First-principles data

Crystal & Symmetry & System & Functional & Remark & Result & expt. \\
\hline
CsRb$_2$Fe$_3$F$_9$ & P6$_3$/mmc & - & PBE+U & - & formation energy -2.78 eV atom⁻¹ & - \\
MgGeN$_2$ & R3m & - & DFT (PBE) & - & minimum optical phonon frequency ω$_{min}$ at the Γ point (imaginary modes negative) 155.2 cm-1 & - \\
Ni3Bi2S2 & C2/m & - & DFT (PBEsol) & - & density of states within about 0.4 eV of the Fermi energy 0.394 states/eV per atom & - \\
BaCa$_2$Ti$_3$O$_9$ & Cmmm & (100)-plane biaxial strain: +1.5% & PET-OMat-S (machine-learned potential) & - & volume 12.5 Å^3/atom & - \\
CuCd4As3 & P-6m2 & at 1.5 GPa & PET-OMat-S (machine-learned potential) & - & volume 22.2 Å^3/atom & - \\
Tl$_2$FBr & P4/mmm & - & DFT (LDA) & - & elastic tensor component C$_{13}$ 14.81 GPa; elastic tensor component C$_{33}$ 79.28 GPa; elastic tensor component C$_{44}$ 2.42 GPa & - \\
Ca$_2$FeAlO$_5$ & Ima2 & - & PBE+U & - & volume 12.3 Å^3/atom & - \\
Li$_2$SrTa$_2$S$_7$ & I4/mmm & - & PET-MAD-S 1.6 (machine-learned potential) & - & minimum optical phonon frequency ω$_{min}$ at the Γ point (imaginary modes negative) -112.7 cm-1 & - \\
MnFeCo$_2$ & Imm2 & (001)-plane biaxial strain: +2.4% & PET-OMat-S (machine-learned potential) & - & volume 12.0 Å^3/atom & - \\
GeSb$_2$SeTe$_3$ & Imm2 & - & DFT (PBEsol) & - & volume 30.0 Å^3/atom & - \\
NaTl-type LiZn & Fd-3m & - & DFT (r2SCAN) & - & calculated E$_g$ 0.00 eV & - \\
CsCu$_2$Cl$_3$ & Cmcm & - & DFT (PBE) & - & electron band mass 0.41 mₑ & - \\
CoNiTe$_2$ & P$\bar{3}$m1 & [0001] axis strained by +2%, remaining dimensions unchanged & DFT (PBE) & - & calculated E$_g$ 0.00 eV & - \\
CdGe$_2$SnTe$_5$ & P3m1 & - & rev-vdW-DF2 & - & density of states within about 0.2 eV of the Fermi energy 0.601 states/eV per atom & - \\
Ti4O5 & I4/m & - & PW91 & - & volume 10.2 Å^3/atom & - \\
SnGe & Imm2 & +1% biaxial strain in the (001) plane & PBE+rVV10L & - & density of states within about 0.2 eV of the Fermi energy 0.068 states/eV per atom & - \\
M'-LuTaO$_4$ & - & +1% axial strain in the [010] direction & DFT (PBEsol) & - & hole conductivity effective mass (directional harmonic mean) 2.067 mₑ; strain energy E$_s$ 0.283 meV per atom; uniaxial stress (tension positive) 1.069 GPa & - \\
Mo$_2$AlC MAX phase & - & - & DFT (r2SCAN) & - & calculated E$_g$ 0.00 eV & - \\
NiAg & P4/mmm & - & SevenNet-0 (machine-learned potential) & - & volume 14.2 Å^3/atom & - \\
In$_5$GaTe$_2$Se$_4$ & - & 2D sheet, under an in-plane biaxial strain of -3% & DFT (PBEsol) & - & avg. NN distance r$_{NN}$ 2.617 Å; distance between the outermost atomic planes 5.707 Å; shortest Ga–neighbor distance in the first coordination shell 2.462 Å; longest Ga bond length in the first coordination shell 2.600 Å & - \\
ordered MoS$_{0.75}$Se$_{1.25}$ & Pm & +0.5% axial strain in the [100] direction & PBE+D3(BJ) & - & longest S bond length in the first coordination shell 2.407 Å; mean strain normal to the load axis -0.093 % & - \\
ordered Hf$_{0.4}$Zr$_{0.6}$N & C2/m & shear strain of +4.5% between the [001] and [010] directions & DFT (PBEsol) & - & density of states within about 0.2 eV of the Fermi energy 0.319 states/eV per atom; strain energy E$_s$ 15.05 meV per atom; shearing stress (τ) 9.281 GPa & - \\
ZnSnAs$_2$ & R3m & - & DFT (r2SCAN) & doubtful: it includes the strain energy of another functional's geometry & formation energy -0.23 eV atom⁻¹ & ZnSnAs2 (I-42d): formation enthalpy -58.6 kJ/mol \\
In4P3Sb & Amm2 & +2.4% uniaxial strain along [010], other dimensions held & DFT (PBE) & - & avg. NN distance r$_{NN}$ 2.639 Å; shortest P–neighbor distance in the first coordination shell 2.598 Å; longest P bond length in the first coordination shell 2.699 Å & - \\
LiMnTiF$_6$ & P321 & - & PBE+U & - & maximum local spin moment 4.680 μB & - \\
Ti$_4$C$_3$N & R$\bar{3}$m & - & CHGNet 0.3.0 (machine-learned potential) & - & volume 10.0 Å^3/atom & - \\
InN & P$\bar{6}$m2 & - & DFT (PBE) & - & formation energy 0.68 eV atom⁻¹ & InN (P63mc): formation enthalpy -4.8 kcal/mol (298 K) \\
ordered Ge$_{0.125}$Si$_{0.875}$C & P3m1 & - & DFT (r2SCAN) & - & formation energy -0.27 eV atom⁻¹ & - \\
cubic BAs & F-43m & - & DFT (PBEsol) & - & static dielectric constant κ 10.0 & - \\
ordered Hf$_{0.5}$Zr$_{0.5}$SiO$_4$ & I$\bar{4}$m2 & - & RPBE & doubtful: it includes the strain energy of another functional's geometry & formation energy -2.88 eV atom⁻¹ & - \\
InGaAlN$_3$ & Cm & - & DFT (PBEsol) & doubtful & static dielectric constant κ 10.9 & - \\
InGaAlP$_3$ & P3m1 & - & PET-OMAD-S (machine-learned potential) & - & formation energy -0.36 eV atom⁻¹ & - \\